Ziman's formula (on r2SCAN's electron-phonon coupling, with PBEsol's spin-orbit correction) run on tetragonal Sc₅OsZn₄ [P4/mmm, no. 123] finished: phonon-limited TCR at 300 K (r2SCAN, including any SOC correction) = 0.361 % per K
Ziman's formula (on r2SCAN's electron-phonon coupling, with PBEsol's spin-orbit correction) run on tetragonal LaHfRh [P4/nmm, no. 129] finished: phonon-limited TCR at 300 K (r2SCAN, including any SOC correction) = 0.343 % per K
Ziman's formula (on r2SCAN's electron-phonon coupling, with PBEsol's spin-orbit correction) run on cubic ScHf₃N₄ [Pm3̄m, no. 221] finished: phonon-limited TCR at 300 K (r2SCAN, including any SOC correction) = 0.430 % per K
Ziman's formula (on r2SCAN's electron-phonon coupling, with PBEsol's spin-orbit correction) run on monoclinic Ta₄Mo₃ [C2/m, no. 12] finished: phonon-limited TCR at 300 K (r2SCAN, including any SOC correction) = 0.366 % per K